First-principles data

r²SCAN+rVV10 predicts that one Ga atom on a free-standing trigonal-prismatic (1H) WSe₂ monolayer missing two adjacent Se atoms from its upper face (remark: not checked against measurements) has a through-sheet diffusion barrier from above, starting at the landing site of 3.44 eV and an Eb(bottom→top) through the sheet, referenced to the landing site of 2.63 eV. HSE06+rVV10 on r²SCAN+rVV10 geometries predicts that lone strontium atom on a free-standing one-layer 1T-PtS₂ membrane with two S vacancies, one in each face and as near each other as possible (remark: not checked against measurements; the empty opening is metastable) has an Eb for penetration through the sheet, from the landing site of 2.42 eV. r²SCAN+rVV10 gives single V atom on Te-deficient freestanding monolayer 1H-MoTe₂, one Te atom removed from the top surface (remark: not checked against measurements; the top is a crossing of two electronic states; from below, a trap on the path costs more to leave; assumes that the spin changes freely; leaving the opening costs more) a through-sheet diffusion barrier from above, starting at the landing site of 2.38 eV and an Eb(bottom→top) through the sheet, referenced to the landing site of 0.17 eV. r²SCAN+rVV10 predicts that one Si atom on free-standing graphene with a trivacancy (remark: r2SCAN+rVV10 missed the one such barrier measured; bonds of the sheet break open; the top is no saddle, but the path's highest minimum; only between two bound sites, not for getting free; leaving the opening costs more) has a ΔE‡ for passage through the sheet (from the landing site) of 0.00 eV. r²SCAN+rVV10 predicts that one tin atom on free-standing monolayer 1H-MoTe₂ with one molybdenum vacancy (remark: not checked against measurements; a trap on the path costs more to leave; leaving the opening costs more) has an Eb for penetration through the sheet, from the landing site of 0.54 eV. RPBE on r²SCAN+rVV10 geometries predicts that single Mn atom on freestanding InSe monolayer with one Se vacancy in the top Se layer (remark: not checked against measurements; a trap on the path costs more to leave; from below, a trap on the path costs more to leave; assumes that the spin changes freely; leaving the opening costs more) has a through-sheet diffusion barrier from above, starting at the landing site of 0.80 eV and an Eb(bottom→top) through the sheet, referenced to the landing site of 0.22 eV. HSE06+rVV10 on r²SCAN+rVV10 geometries gives single Zr atom on freestanding monolayer 1H-WS₂ with one W and its six coordinating S atoms removed (remark: not checked against measurements; the empty opening is metastable; leaving the opening costs more) an Eb for penetration through the sheet, from the landing site of 0.25 eV. HSE06-D3(BJ) on r²SCAN+rVV10 geometries predicts that one Se atom on a free-standing trigonal-prismatic (1H) MoS₂ monolayer with one upper-plane S atom exchanged for O (remark: r2SCAN+rVV10 missed the one such barrier measured; bonds of the sheet break open; new bonds form within the sheet; the atom probably desorbs more easily than it passes; partly strain, at r2SCAN+rVV10's lattice constant) has a barrier for passage through the layer for an atom arriving from above, measured from where it lands of 6.45 eV and a penetration barrier from the lower side, relative to the initially adsorbed state of 6.44 eV. r²SCAN+rVV10 predicts that Sc (single atom) / free-standing pristine 1L InSe (remark: not checked against measurements) has an Eb for penetration through the sheet, from the landing site of 1.00 eV. RPBE on r²SCAN+rVV10 geometries gives one Pb atom on an unsupported 1H-MoS₂ monolayer in which a single Mo is replaced with Re (remark: not checked against measurements; assumes that the spin changes freely) an Eb for penetration through the sheet, from the landing site of 6.82 eV. r²SCAN+rVV10 predicts that single Re atom on Se-deficient freestanding monolayer 1H-WSe₂, one Se atom removed from the top surface (remark: not checked against measurements; from below, a trap on the path costs more to leave; assumes that the spin changes freely; leaving the opening costs more) has a through-sheet diffusion barrier from above, starting at the landing site of 2.50 eV and an Eb(bottom→top) through the sheet, referenced to the landing site of 0.67 eV. rev-vdW-DF2 on r²SCAN+rVV10 geometries gives one N atom on free-standing graphene with a divacancy whose 4 rim atoms are replaced by O (remark: r2SCAN+rVV10 missed the one such barrier measured; bonds of the sheet break open; partly strain, at r2SCAN+rVV10's lattice constant) a ΔE‡ for passage through the sheet (from the landing site) of 1.85 eV, a ΔE from the free atom to the saddle point for through-sheet diffusion of -0.70 eV, a transition-state energy for passing through the sheet, relative to ½ N₂ of 4.41 eV and an energy relative to an adatom on the pristine sheet, at the transition state for passing through of 0.08 eV. HSE06+rVV10 on r²SCAN+rVV10 geometries predicts that single Sr atom on freestanding monolayer 1H-WS₂ with one W and three adjacent S atoms removed from the upper face (remark: not checked against measurements; leaving the opening costs more) has a through-sheet diffusion barrier from above, starting at the landing site of 1.82 eV and an Eb(bottom→top) through the sheet, referenced to the landing site of 1.92 eV. r²SCAN+rVV10 predicts that one Cl atom on suspended 1H-WSe₂ monolayer with a closest-spaced top–bottom pair of Se vacancies (remark: r2SCAN+rVV10 missed the one such barrier measured; bonds of the sheet break open) has a ΔE‡ for passage through the sheet (from the landing site) of 3.21 eV, a ΔE from the free atom to the saddle point for through-sheet diffusion of -0.04 eV, a transition-state energy for passing through the sheet, relative to ½ Cl₂ of 1.25 eV and an energy relative to an adatom on the pristine sheet, at the transition state for passing through of 0.92 eV.